Calculated properties

With r²SCAN+D3(BJ), we obtain for neutral hydrogen at an interstitial site in trigonal Li₂PdBr₆ (space group P-31m, #162) (27-atom host supercell) a largest displacement magnitude among host-lattice atoms of 0.509 Å.
Calculations on neutral hydrogen at an interstitial site in tetragonal ordered YPt₂Ge₁.₅Si₀.₅ (space group P-4m2, #115) (30-atom host supercell) with DFT-r2SCAN yield a largest displacement magnitude among host-lattice atoms of 0.268 Å.
Calculations on a neutral native selenium interstitial in rhombohedral Y₈P₃Se₄S (space group R-3m, #166) (32-atom host supercell) with DFT-r2SCAN yield a largest displacement magnitude among host-lattice atoms of 0.510 Å.
With r²SCAN+D3(BJ), we obtain for a neutral Ca interstitial in Ca3Cu2O4Br2 (space group I4/mmm) (33-atom cell) a largest displacement magnitude among host-lattice atoms of 2.349 Å.
Calculations on a neutral native titanium interstitial in hexagonal Zr₃Ti₂Pt₃ (space group P6₃/mcm, #193) (32-atom host supercell) with DFT-r2SCAN yield a largest displacement magnitude among host-lattice atoms of 1.894 Å.
With DFT-r2SCAN, we obtain for neutral lithium at an interstitial site in trigonal CoC₆N₆H₃ (hexacyanocobaltic acid) (space group P-31m, #162) (32-atom host supercell) a largest displacement magnitude among host-lattice atoms of 0.331 Å.
With DFT-r2SCAN, we obtain for a neutral native nitrogen interstitial in trigonal Cr₂NbMoN₄ (space group P3m1, #156) (32-atom host supercell) (remark: doubtful) a largest displacement magnitude among host-lattice atoms of 0.724 Å.
Calculations on a neutral Li interstitial in Ga5AlAs5Sb (space group Cm) (36-atom cell) with DFT-r2SCAN yield a largest displacement magnitude among host-lattice atoms of 0.093 Å.
Calculations on a neutral native gallium interstitial in tetragonal Ba₂Ga₃Al₄Ge (space group P-4m2, #115) (40-atom host supercell) with DFT-r2SCAN yield a largest displacement magnitude among host-lattice atoms of 1.129 Å.
Calculations on a neutral nickel-site vacancy in tetragonal Ca₂MgNi₂ (space group P4/mbm, #127) (30-atom host supercell) with DFT-r2SCAN yield a largest displacement magnitude among host-lattice atoms of 0.160 Å.
Calculations on a neutral C interstitial in SrIr2GaSn (space group P4/nmm) (30-atom cell) with DFT-r2SCAN yield a largest displacement magnitude among host-lattice atoms of 0.606 Å.
With DFT-r2SCAN, we obtain for neutral oxygen at an interstitial site in hexagonal Ta₄Rh₃ (space group P6/mmm, #191) (28-atom host supercell) a largest displacement magnitude among host-lattice atoms of 0.194 Å.
With DFT-PBEsol, we obtain for a neutral native rhodium interstitial in trigonal Ba₆RhSb₂ (space group P31m, #157) (27-atom host supercell) a largest displacement magnitude among host-lattice atoms of 1.276 Å.
With r²SCAN+D3(BJ), we obtain for a neutral native tin interstitial in trigonal Zr₂SnS₆ (space group P-3m1, #164) (36-atom host supercell) a largest displacement magnitude among host-lattice atoms of 0.508 Å.
Calculations on a neutral native gallium interstitial in tetragonal LaIr₂GaGe (space group P4/nmm, #129) (30-atom host supercell) with DFT-r2SCAN yield a largest displacement magnitude among host-lattice atoms of 1.090 Å.
Calculations on neutral carbon at an interstitial site in hexagonal Mn₇P₄ (space group P-6m2, #187) (33-atom host supercell) with DFT-PBEsol yield a largest displacement magnitude among host-lattice atoms of 0.508 Å.
With DFT-r2SCAN, we obtain for a neutral Rb interstitial in Rb2PdH6 (space group Fm-3m) (36-atom cell) a largest displacement magnitude among host-lattice atoms of 0.129 Å.
Calculations on a neutral boron-site vacancy (site 3 of 5) in monoclinic InB₅N₄As₂ (space group Cm, #8) (36-atom host supercell) with DFT-r2SCAN yield a largest displacement magnitude among host-lattice atoms of 0.324 Å.
Calculations on a neutral native manganese interstitial in trigonal RbMnO₆I (space group P312, #149) (27-atom host supercell) with DFT-r2SCAN yield a largest displacement magnitude among host-lattice atoms of 0.540 Å.
Calculations on neutral hydrogen at an interstitial site in trigonal BaRhO₆I (space group P312, #149) (27-atom host supercell) with DFT-r2SCAN yield a largest displacement magnitude among host-lattice atoms of 0.559 Å.
With DFT-r2SCAN, we obtain for a neutral Cu interstitial in Li2MoOF5 (space group Cm) (27-atom cell) a largest displacement magnitude among host-lattice atoms of 2.083 Å.
With DFT-r2SCAN, we obtain for a neutral Se interstitial in La2AsSe (space group P4/mmm) (32-atom cell) a largest displacement magnitude among host-lattice atoms of 0.333 Å.
With DFT-r2SCAN, we obtain for neutral hydrogen at an interstitial site in orthorhombic CaZn (space group Cmcm, #63) (24-atom host supercell) a largest displacement magnitude among host-lattice atoms of 0.181 Å.
With DFT-r2SCAN, we obtain for a neutral Co interstitial in BaOsCoO6 (space group P312) (27-atom cell) a largest displacement magnitude among host-lattice atoms of 0.364 Å.
Calculations on a neutral native polonium interstitial in cubic LaPo (lanthanum polonide) (space group Fm-3m, #225) (32-atom host supercell) with DFT-r2SCAN yield a largest displacement magnitude among host-lattice atoms of 0.495 Å.
With DFT-r2SCAN, we obtain for neutral lithium at an interstitial site in trigonal SrSnF₆ (space group P312, #149) (24-atom host supercell) a largest displacement magnitude among host-lattice atoms of 0.252 Å.
Calculations on a neutral native aluminum interstitial in rhombohedral Ir₂CoAl₄ (space group R-3m, #166) (28-atom host supercell) with DFT-r2SCAN yield a largest displacement magnitude among host-lattice atoms of 0.188 Å.
With DFT-r2SCAN, we obtain for a neutral native strontium interstitial in hexagonal Sr₅InGa₅ (space group P-6m2, #187) (33-atom host supercell) a largest displacement magnitude among host-lattice atoms of 1.467 Å.
With DFT-PBEsol, we obtain for a neutral H interstitial in Pb3Sn2HgTe6 (space group Pm) (24-atom cell) a largest displacement magnitude among host-lattice atoms of 0.222 Å.
With DFT-r2SCAN, we obtain for a neutral indium-site vacancy (next to 1 N) in monoclinic ordered In₁.₅Ga₀.₅NAs (space group Cm, #8) (48-atom host supercell) a largest displacement magnitude among host-lattice atoms of 0.631 Å.
With DFT-r2SCAN, we obtain for neutral oxygen at an interstitial site in monoclinic ordered Hf₀.₂Zr₀.₈C (space group C2/m, #12) (30-atom host supercell) a largest displacement magnitude among host-lattice atoms of 0.188 Å.
Calculations on a neutral H interstitial in Zr3In2Al (space group P4/mmm) (24-atom cell) with DFT-r2SCAN yield a largest displacement magnitude among host-lattice atoms of 0.120 Å.